Hf2CoCu3Al2 (P3m1, no. 156) was studied in HSEsol, where its DOS within ~0.4 eV of E_F equals 0.385 states/eV per atom.

Mg3Y2Cu (P6_3/mmc, no. 194) was studied in DFT (r2SCAN), where its DOS within ~0.4 eV of E_F equals 0.936 states/eV per atom.

Within HSEsol, a substitutional Ga impurity at the Sn site (next to 2 Ag and 5 Au) in Au7AgIn6Sn2 (Pmm2, no. 25) (on 1 of 4 sublattice sites) is found to have a DOS within ~0.4 eV of E_F of 0.284 states/eV per atom.

Ag substituting for Ru in RuRh4Al5 (P4/mmm) (1 in 4) was studied in r2SCAN+D3(BJ)-ATM, where its DOS within ~0.4 eV of E_F equals 0.236 states/eV per atom.

A substitutional Pb impurity at the Nb site (14-fold site) in Ta4Nb3V (P4/mmm, no. 123) (on 1 of 12 sublattice sites) was studied in r2SCAN-L, where its DOS within ~0.4 eV of E_F equals 1.261 states/eV per atom.

Cd substituting for Mg in Mg2Pt6B (Fm-3m) (1 in 8) was studied in DFT (PBEsol), where its DOS within ~0.4 eV of E_F equals 0.485 states/eV per atom.

Zr4GaC2P (P-6m2, no. 187) was studied in DFT (PBEsol), where its DOS within ~0.4 eV of E_F equals 0.438 states/eV per atom.

La3Pt2Zn4 (C2/m, no. 12) was studied in r2SCAN-L, where its DOS within ~0.4 eV of E_F equals 0.750 states/eV per atom.

Within DFT (PBEsol), a substitutional Ru impurity at the Ge site in CuAl2-type FeGe2 (on 1 of 16 sublattice sites) is found to have a DOS within ~0.4 eV of E_F of 0.639 states/eV per atom, a spin polarization around the Fermi energy of -22.09 %, a net μ_spin per cell of 8.936 Bohr magnetons and a maximum local spin moment of 1.309 Bohr magnetons.

Within DFT (r2SCAN), a substitutional Nb impurity at the Ti site in TiPtNiZn (I-4m2, no. 119) (on 1 of 8 sublattice sites) is found to have a DOS within ~0.4 eV of E_F of 0.657 states/eV per atom.

A neutral Rh-on-Au antisite defect in RhAuCu2 (P4/mmm, no. 123) (cell size N_atoms = 32) was studied in optB88-vdW, where its DOS within ~0.4 eV of E_F equals 1.040 states/eV per atom.

Within r2SCAN-L, TaNb2Mo3 (Pmma, no. 51) is found to have a DOS within ~0.4 eV of E_F of 0.762 states/eV per atom.

Hf2TaNb3C6 (P-3m1, no. 164) was studied in HSEsol, where its DOS within ~0.4 eV of E_F equals 0.253 states/eV per atom.

A substitutional P impurity at the N site (site 5 of 7) in Hf3Zr3TiN7 (I4mm, no. 107) (7.14% P substitution) was studied in DFT-LDA, where its DOS within ~0.4 eV of E_F equals 0.360 states/eV per atom.

Within LAK, a neutral interstitial O atom in YAl6 (P4/nbm, no. 125) (cell size N_atoms = 28) is found to have a DOS within ~0.4 eV of E_F of 0.248 states/eV per atom.

A substitutional N impurity at the P site in B1 InP (on 1 of 16 sublattice sites) was studied in DFT (PBEsol), where its DOS within ~0.4 eV of E_F equals 0.434 states/eV per atom.

Within optB86b-vdW+SOC, a substitutional Fe impurity at the Ni site (11-fold site) in Ni2Ge (P6_3/mmc, no. 194) (on 1 of 24 sublattice sites) is found to have a DOS within ~0.4 eV of E_F of 0.586 states/eV per atom, a net μ_spin per cell of 1.692 Bohr magnetons, a maximum local spin moment of 1.325 Bohr magnetons and a largest orbital moment magnitude on any atom of 0.021 Bohr magnetons.

Within MS-B86bl, Ir substituting for Co (site 4 of 5) in RuCo5 (P-3m1) (10% Ir) is found to have a DOS within ~0.4 eV of E_F of 0.962 states/eV per atom, a spin polarization around the Fermi energy of -37.78 %, a net μ_spin per cell of 15.74 Bohr magnetons and a maximum local spin moment of 1.867 Bohr magnetons.

Within LAK, Ge3Pb5 (Fmm2, no. 42) is found to have a DOS within ~0.4 eV of E_F of 0.233 states/eV per atom.

A neutral Nb-on-Cu antisite defect in NbRh2Cu (P4/mmm, no. 123) (cell size N_atoms = 32) was studied in r2SCAN+SOC, where its DOS within ~0.4 eV of E_F equals 0.430 states/eV per atom.

Within r2SCAN+SOC, a substitutional In impurity at the Ge site (site 1 of 6) in SnGe15 (P-42m, no. 111) (6.67% In substitution) is found to have a DOS within ~0.4 eV of E_F of 0.145 states/eV per atom.

Within DFT (PBEsol), a neutral Sc vacancy in Sc4PS4 (I4/m) (36-atom cell) is found to have a DOS within ~0.4 eV of E_F of 0.208 states/eV per atom.

A substitutional Ge impurity at the Pt site in L12 Pt3In (on 1 of 24 sublattice sites) was studied in r2SCAN+SOC, where its DOS within ~0.4 eV of E_F equals 0.472 states/eV per atom.

Within DFT (r2SCAN), Ba4Si3Ge9 (Cm, no. 8) is found to have a DOS within ~0.4 eV of E_F of 0.366 states/eV per atom.

A neutral Pt monovacancy in PtPd9Zn2 (P4/mmm, no. 123) (cell size N_atoms = 48) was studied in DFT (PBEsol), where its DOS within ~0.4 eV of E_F equals 1.042 states/eV per atom.

A neutral Ni monovacancy in IrRhNiAl3 (P3m1, no. 156) (cell size N_atoms = 36) was studied in SOGGA, where its DOS within ~0.4 eV of E_F equals 0.437 states/eV per atom.

Within hybrid DFT (HSE06), Zr substituting for Ta in TaSiC2 (P-4m2) (1 in 8) is found to have a DOS within ~0.4 eV of E_F of 0.191 states/eV per atom.

Within optB88-vdW, a neutral Nb-on-Pt antisite defect (next to 3 Nb and 9 Pt) in NbPt7 (C2/m, no. 12) (cell size N_atoms = 32) is found to have a DOS within ~0.4 eV of E_F of 0.740 states/eV per atom.

Within DFT (r2SCAN), a neutral Ca monovacancy (site 2 of 2) in Ca8Sb5P (I-4, no. 82) (cell size N_atoms = 28) is found to have a DOS within ~0.4 eV of E_F of 0.341 states/eV per atom.

Within hybrid DFT (HSE06), a substitutional Ni impurity at the Cr site (site 1 of 2) in MoCrC2 (P-3m1, no. 164) (on 1 of 8 sublattice sites) is found to have a DOS within ~0.4 eV of E_F of 0.300 states/eV per atom.

A substitutional Pb impurity at the Ge site in Fe6BGe2 (P-62m, no. 189) (on 1 of 6 sublattice sites) was studied in r2SCAN+rVV10, where its DOS within ~0.4 eV of E_F equals 0.471 states/eV per atom, its spin polarization around the Fermi energy equals -60.04 %, its net μ_spin per cell equals 41.74 Bohr magnetons and its maximum local spin moment equals 2.599 Bohr magnetons.

Within DFT (PBEsol), a substitutional Hg impurity at the Al site (next to 8 Al and 4 W) in W2RuAl5 (P4/mmm, no. 123) (on 1 of 20 sublattice sites) is found to have a DOS within ~0.4 eV of E_F of 0.619 states/eV per atom.